First-principles data

* Mg2Be2SSe3 (space group P3m1, #156): r²SCAN average electron effective mass 0.26 m_e
* LiGaSSe (space group I2_12_12_1, #24): HISS average electron effective mass 0.30 m_e
* Ba2MgS2I2 (space group I4/mmm, #139): GGA-PBEsol average electron effective mass 0.48 m_e
* CsRbCd2P2 (space group P4mm): GGA-PBEsol average electron effective mass 0.26 m_e
* Ca6SeSTe4 (space group C2/m, #12): optB88-vdW (remark: doubtful) average electron effective mass 0.38 m_e
* B2NP (space group Pmc21): DFT-LDA average electron effective mass 0.37 m_e
* Ba4AsBr5 (space group Immm, #71): r²SCAN average electron effective mass 0.50 m_e
* InAlGaAs2P (space group Cm): GGA-PBEsol average electron effective mass 0.07 m_e
* SrLa2ZnO5 (space group I4/mcm, #140): r²SCAN average electron effective mass 0.91 m_e
* InGeBiS (space group P3m1): rev-vdW-DF2 (remark: doubtful: the gap is so narrow that the bands may be inverted) average electron effective mass 0.19 m_e
* BaSrMgAs2 (space group Cmc2_1, #36): GGA-PBEsol average electron effective mass 0.32 m_e
* Zn2Si2PSb3 (space group C2, #5): LAK average electron effective mass 0.21 m_e
* Pb2MnTeO6 (space group Fm-3m): PBEsol+U (remark: not the ground state) average electron effective mass 0.42 m_e
* scandium(III) telluride (space group R-3c, #167): AM05 (remark: doubtful) average electron effective mass 0.23 m_e
* Cu2ZnCl4 (space group I-42m): EV93 average electron effective mass 0.40 m_e
* CdHg4Se5 (space group I-4): HISS+SOC average electron effective mass 0.03 m_e
* InGa3Al2P2As4 (space group P1): r²SCAN average electron effective mass 0.11 m_e
* In2S2Se (space group R-3m, #166): DFT-LDA average electron effective mass 0.21 m_e
* K2Se2P2TeS (space group P1, #1): TASK (remark: doubtful) average electron effective mass 1.17 m_e
* POBr (space group P4/nmm, #129): DFT-LDA average electron effective mass 0.17 m_e
* CdZnHg2STe3 (space group Amm2, #38): HISS average electron effective mass 0.09 m_e
* MgB2SiN4 (space group I-42m): GGA-PBEsol average electron effective mass 0.45 m_e
* Cd4Zn4S5Se3 (space group P3m1, #156): DFT-LDA average electron effective mass 0.09 m_e
* CaZn2PBr3 (space group Pm, #6): GGA-PBEsol average electron effective mass 0.19 m_e
* Ba2LuAsO6 (space group Fm-3m, #225): DFT-LDA average electron effective mass 0.38 m_e
* YLiO2 (space group R-3m, #166): r²SCAN average electron effective mass 0.53 m_e
* SnGeSi4 (space group Cm, #8): r2SCAN+rVV10 (remark: doubtful) average electron effective mass 0.26 m_e
* Al2Ga2TeSe2S (space group Pm, #6): HSE06+D3(BJ) (remark: doubtful) average electron effective mass 0.36 m_e
* MgSnPAs (space group I2_12_12_1, #24): GGA-PBEsol average electron effective mass 0.09 m_e
* Ga2AlB2As5 (space group R3m, #160): HSE average electron effective mass 0.23 m_e
* Al4Te4BrClI2 (space group P1, #1): DFT-LDA average electron effective mass 0.35 m_e
* InAl2PAs2 (space group I-4m2, #119): r²SCAN (remark: doubtful) average electron effective mass 0.16 m_e